First-principles data

Within r2SCAN+rVV10, NiNbTe in P3m1 is found to have a formation energy per atom of 0.0 eV/atom. Within HSE06, anti-ThCr2Si2-type BiGd₂O₂ (-1% biaxial strain in the (001) plane) is found to have an average DOS within approximately ±0.2 eV of the Fermi level of 0.104 states/eV per atom, an electron spin polarization in an energy window around EF of -1.44 %, a largest on-site spin moment of 6.929 Bohr magnetons, a strain energy per atom of 2.395 meV per atom and an average in-plane stress (σxx + σyy)/2 (tensile > 0) of -1.871 GPa.